First-principles data

We ran RPBE//rev-vdW-DF2 on scission of surface-bound MoO(C2H4)Cl2 into surface-bound MoOCl2 and C2H4 on Mo(110) (remark: further bonds break past the saddle) and found that its intrinsic activation energy of the surface step, from the adsorbed reactant is 0.54 eV.
We ran rev-vdW-DF2//r²SCAN+rVV10 on the reaction AlCl3(NH3)* + NH3(g) → AlCl3(NH3)2* at a top Al atom (originally bonded to 3 O) on clean surface of amorphous Al2O3 (1.11 nm^2 surface supercell) (remark: not checked against measurements; a state may be metastable; one patch of a glass that a learned potential made) and found that its reaction energy of the ligand's uptake is -0.85 eV.
When wurtzite AlN with 12.5% Ca and 12.5% Sn on the cation sublattice (fully relaxed, single Al36Ca6Sn6N48 SQS, single domain) is calculated with LDA (remark: not checked against measurements), the stiffness coefficient C11 is 304 GPa, the stiffness coefficient C12 is 131 GPa, the stiffness coefficient C13 is 111 GPa, the stiffness coefficient C33 is 278 GPa and the stiffness coefficient C44 is 87 GPa.
We ran r²SCAN+rVV10 on InMe3 adsorbed on amorphous Si2N2O with 1.7 NH2, 3.4 OH and 3.4 NH per nm² (non-dissociative adsorption, θ = 0.85 nm⁻²) (remark: not checked against measurements; one small patch, and a learned potential made the glass; the surface is metastable, as it has a lower form) and found that its adsorption energy, negative when adsorption is favourable is -1.04 eV.
When the gas-phase reaction BH2OH → BHOH + H is calculated with optB88-vdW//PBE0-D3(BJ) (remark: not checked against measurements), the ΔH_rxn at 298 K is 425.7 kJ mol⁻¹.
We ran r²SCAN on an O atom (bonded to 3 In and 1 Zn; 3.97 Å from the defect) at interstitial H (charge -1; as a hydroxyl; nearest metals Zn at 2.3 Å, In at 2.5 Å, In at 2.6 Å, In at 2.6 Å and In at 2.8 Å) in In-Ga-Zn oxide (amorphous, 4:1:1 metal atomic ratio) (remark: such values missed their lab check; a learned potential made the glass; it may ionize in a larger cell; metals trap two of the electrons, and in HSE06 such forms are almost never as stable as charge +1) and found that its oxygen-17 quadrupolar coupling C_Q is 4.17 MHz and its η (EFG) is 0.44.
We ran r²SCAN on an O atom (bonded to 1 In, 1 Ga and 1 Zn; 3.14 Å from the defect) at an O vacancy holding one H (charge -1; as H on metal; the missing O was bonded to 1 In, 1 Ga and 1 Zn; nearest metals Zn at 2.0 Å, In at 2.1 Å, Ga at 2.2 Å, Ga at 2.6 Å and Ga at 2.9 Å) in non-crystalline InGaZnO4 (remark: not checked against measurements; a learned potential made the glass; it may ionize in a larger cell; metals trap two of the electrons, and in HSE06 such forms are almost never as stable as charge +1; without the cell's charged background, about 0.2 eV higher per unit of positive charge; with the core hole its sign may differ) and found that its initial-state O 1s core-level shift (CLS) from the mean O binding energy in the defect-free film is -0.28 eV and its O 1s BE shift (initial state only, same atom, defective minus pristine) is 0.06 eV.
We ran PBEsol on vacancy-compensated Gd-doped Hf0.5Zr0.5O2 (monoclinic, P21/c) with 12.5% Gd on cation sites and 3.12% vacancies on O sites (σ = 0, single SQS configuration, Hf14Zr14Gd4O62) (remark: not checked against measurements) and found that its mean electronic dielectric constant is 4.99.
We ran RPBE on rescaled PBEsol geometries on the (221) surface of Cu (Fm-3m) (miscut from (111), without reconstruction) (remark: not checked against measurements) and found that its work function Φ is 4.32 eV. In experiments on Cu (Fm-3m), the work function is 4.4 eV (clean surface).
We ran r²SCAN+rVV10//rev-vdW-DF2 on H–N bond scission of NH* to H* + N* over the Co/Si termination of CoSi(100) (remark: not checked against measurements; the energy of spin polarization is rev-vdW-DF2's; the slab's lower magnetic state isn't used) and found that its reaction energy at infinite separation of the adsorbed species is 0.58 eV.
We ran HSE06 on W substituting for Zr in free-standing monolayer 1T-ZrSe2 (remark: such values missed their lab check) and found that its (0/-1) level relative to the valence band maximum is 0.67 eV, its (0/-1) level's depth below the conduction band minimum is 0.53 eV and its (0/-1) charge transition level relative to the vacuum level is -5.50 eV.
We ran HSE06 (partly with r²SCAN force constants) + T-matrix and Boltzmann transport on W on C's site in 3C-SiC (F-43m) (charge +4, W relaxed off the site, like an interstitial beside a vacancy, no free-carrier scattering, 1e20 defects/cm³) (remark: the same calculation in r2SCAN missed its lab check on dopants that give free carriers; the defect's scattering is probably a little low) and found that its mean phonon scattering rate at 2 THz due solely to defect-induced IFC changes is 1.7 ns⁻¹, its mean phonon scattering rate at 3 THz due solely to defect-induced IFC changes is 17 ns⁻¹, its mean phonon scattering rate at 4 THz due solely to defect-induced IFC changes is 240 ns⁻¹, its mean phonon scattering rate at 6 THz due solely to defect-induced IFC changes is 170 ns⁻¹, its mean phonon scattering rate at 8 THz due solely to defect-induced IFC changes is 210 ns⁻¹ and its mean phonon scattering rate at 12 THz due solely to defect-induced IFC changes is 240 ns⁻¹.